First-principles data

r2SCAN predicts that a (010) slab of IrPdSi2 in P21/m (thickness t = 5.3 Å) has a workfunction of 4.9 eV.

HSE06 predicts that Cd substituting for Zn in Y2ZnO4 in C2/m (1 in 4) has an a-axis lattice constant of 13.45 angstrom, a unit-cell edge length b of 3.539 angstrom, a c-axis length of 9.834 angstrom, an average distance from the dopant site to its 2 nearest neighbors of 2.006 angstrom and a change in average atomic volume of 1.154 %.